First-principles data

Task: estimate the r2SCAN+rVV10 result for a neutral Si atom on In's site in H-covered InP(001)-2×2 (one H on each dimer, 1.39 nm² cell) (remark: this method missed its lab check).
Answer: segregation energy from the tenth atomic layer to the second atomic layer (negative if favourable) -0.34 eV, segregation energy from the tenth atomic layer to the fourth atomic layer (negative if favourable) -0.55 eV, segregation energy from the tenth atomic layer to the sixth atomic layer (negative if favourable) -0.13 eV and segregation energy from the tenth atomic layer to the eighth atomic layer (negative if favourable) -0.11 eV

Q: What does HSE06-D3(BJ)//r2SCAN+rVV10 give for a neutral Be atom on In's site in H:InP(001)-2×2 (one H adsorbed on each dimer, 1.39 nm² slab cell) (remark: r2SCAN+rVV10 missed its lab check; a carrier lies partly on the slab's underside; its electronic state is in doubt; may include the trapping of the dopant's carrier)?
A: The segregation energy from the tenth atomic layer to the second atomic layer (negative if favourable) is -0.20 eV, the segregation energy from the tenth atomic layer to the fourth atomic layer (negative if favourable) is -0.41 eV, the segregation energy from the tenth atomic layer to the sixth atomic layer (negative if favourable) is -0.04 eV and the segregation energy from the tenth atomic layer to the eighth atomic layer (negative if favourable) is -0.10 eV.

Task: estimate the HSE06-D3(BJ)//r2SCAN+rVV10 result for a neutral Si atom on Ga's site in H:GaP(001)-2×2 (one H adsorbed on each dimer, 1.18 nm² slab cell) (remark: r2SCAN+rVV10 missed its lab check; its electronic state is in doubt).
Answer: segregation energy from the tenth atomic layer to the second atomic layer (negative if favourable) -0.26 eV, segregation energy from the tenth atomic layer to the fourth atomic layer (negative if favourable) -0.39 eV, segregation energy from the tenth atomic layer to the sixth atomic layer (negative if favourable) -0.04 eV and segregation energy from the tenth atomic layer to the eighth atomic layer (negative if favourable) -0.08 eV

Q: What does r2SCAN+rVV10 give for a neutral Ge atom on In's site in H-covered InP(001)-2×2 (one H on each dimer, 1.39 nm² cell) (remark: this method missed its lab check)?
A: The segregation energy from the tenth atomic layer to the second atomic layer (negative if favourable) is -0.40 eV, the segregation energy from the tenth atomic layer to the fourth atomic layer (negative if favourable) is -0.24 eV, the segregation energy from the tenth atomic layer to the sixth atomic layer (negative if favourable) is -0.06 eV and the segregation energy from the tenth atomic layer to the eighth atomic layer (negative if favourable) is -0.02 eV.

Task: estimate the r2SCAN+rVV10 result for a neutral Al atom on Ga's site in H:GaP(001)-2×2 (one H adsorbed on each dimer, 1.18 nm² slab cell) (remark: this method missed its lab check).
Answer: segregation energy from the tenth atomic layer to the second atomic layer (negative if favourable) 0.03 eV, segregation energy from the tenth atomic layer to the fourth atomic layer (negative if favourable) -0.02 eV, segregation energy from the tenth atomic layer to the sixth atomic layer (negative if favourable) 0.00 eV and segregation energy from the tenth atomic layer to the eighth atomic layer (negative if favourable) 0.00 eV